| Formula | Case | Theory | Remark | Result |
|---|---|---|---|---|
| amorphous Al2O3 surface with an OH density of 7.2 nm⁻² | reaction PH3 → PH2* + H*, 1.11 nm² surface unit cell | r2SCAN+rVV10 | one patch of a glass that a learned potential made; the slab has a lower form | atoms-in-molecules (AIM) charge of the reacting O atom at the transition state -1.47 e; atoms-in-molecules (AIM) charge of the reacting Al atom at the transition state 2.57 e; atoms-in-molecules (AIM) charge of the reacting P atom at the transition state 1.54 e; atoms-in-molecules (AIM) charge of the reacting H atom at the transition state -0.55 e |
| methylated amorphous SiO2 (a model of SiOCH), with 2.8 Si-CH3 and 1.4 OH per nm² | reaction O-H* + PH3 → O-PH2* + H2, 1.45 nm² cell | r2SCAN+rVV10 | one patch of a glass that a learned potential made; the slab may have a lower form | atoms-in-molecules (AIM) charge of the reacting O atom at the transition state -1.44 e; atoms-in-molecules (AIM) charge of the reacting P atom at the transition state 1.54 e |
| amorphous HfO2 with 6.7 OH per nm² | reaction [C5H13O2Si]* + Ru(tmm)(CO)3 → [C5H13O2Si]Ru(tmm)(CO)2* + CO (Ru(tmm)(CO)3 = tricarbonyl(trimethylenemethane)ruthenium) at a full inhibitor layer of trimethoxy(propyl)silane (bound by Si(nPr)(OMe)3 + H* → SiC5H13O2* + CH4O; 2.5 per nm²), less one molecule per cell,, 1.19 nm² cell | r2SCAN+rVV10 | an unconfirmed saddle; one patch of a glass that a learned potential made | atoms-in-molecules (AIM) charge of the reacting O atom at the transition state -1.41 e; atoms-in-molecules (AIM) charge of the reacting Ru atom at the transition state 0.89 e; atoms-in-molecules (AIM) charge of the reacting C atom at the transition state 1.11 e |